DFT results

[MS1] Mg2Ir3Zn6 (space group C2/m), (001) surface, 9.5 Å film: density of states within about 0.2 eV of the Fermi level = 0.368 states/eV per atom
[r²SCAN] tetragonal CaMgGa2Al (space group I-4m2, tetragonal): density of states within about 0.2 eV of the Fermi level = 0.219 states/eV per atom
[HSE06] rhombohedral CsLaSTe (space group R3m, rhombohedral): lattice constant a = 4.519 Å, lattice constant c = 25.58 Å, density = 4.751 g/cm³, mean distance to the nearest neighbour = 3.195 Å, shortest distance between two atoms = 2.946 Å
[SevenNet-l3i5 (machine-learned potential)] SrRu2GeP (space group I4mm), Pd substituting for Ru, 1 in 10: substitution energy = -0.31 eV
[r²SCAN] (110)-oriented tetragonal Ba2SrMg surface (space group P4/mmm, tetragonal), 15.3 Å thin film: mean distance to the nearest neighbour = 3.832 Å, distance between the film's outermost nuclei = 12.50 Å, shortest distance between two atoms = 3.612 Å
[HSE06] trigonal CsLiHgF6 (space group P312, trigonal), neutral interstitial H (H_i), 27-atom supercell (remark: doubtful: the cells may differ in a second way, such as a distortion that only some of them made, so their differences needn't come from the stated change): density of states within about 0.4 eV of the Fermi level = 0.282 states/eV per atom
[rMS-RPBEl] (010)-oriented monoclinic Fr2Na3Br5 surface (space group C2/m, monoclinic), 4.7 Å thin film: ionization potential = 5.45 eV
[WC] orthorhombic TiVO4 (space group Pmma, orthorhombic): density of states within about 0.4 eV of the Fermi level = 0.411 states/eV per atom, spin polarisation near the Fermi level = 80.39 %, largest spin moment on one atom = 0.926 μB
[rVV10] (110)-oriented cubic NbCr surface (space group Pm-3m, cubic), 4.3 Å thin film: surface energy = 2.68 J/m²
[PBEsol] tetragonal AgAl6 (space group I4/mmm, tetragonal), neutral vacant Al site (Va_Al) (site 1 of 3), 35-atom supercell (remark: doubtful): density of states within about 0.4 eV of the Fermi level = 0.330 states/eV per atom
[v2-sregTM] (100)-oriented orthorhombic Ti2NbB4 surface (space group Immm, orthorhombic), 7.6 Å thin film: density of states within about 0.2 eV of the Fermi level = 0.501 states/eV per atom
[r²SCAN+D3(BJ)] orthorhombic Cs2LiAgBr2Cl2 (space group Pmm2, orthorhombic): hole mass (harmonic mean over directions) = 1.453 m_e
[LDA] monoclinic Pb4SeS2 (space group C2/m, monoclinic): density of states within about 0.4 eV of the Fermi level = 0.342 states/eV per atom
[r²SCAN] tetragonal CaMgGa3 (space group I-4m2, tetragonal): calculated band gap = 0.00 eV
[MACE-MPA-0 (machine-learned potential)] Ti2In2AgAl3 (space group Pmmm): energy of mixing from Ti2Ag3Al3 and Ti2In3Al3 in the Pmmm structure = -43.44 meV/atom
[PBEsol+DMFT] AgCoF4 (space group Cmmm), Sn substituting for Co, 1 in 4 (remark: not the ground state; doubtful: the run may have ended in a false, metastable or unconverged electronic or spin state): largest lasting moment of a d shell in the paramagnet = 2.887 μB, largest instantaneous moment of a d shell = 2.907 μB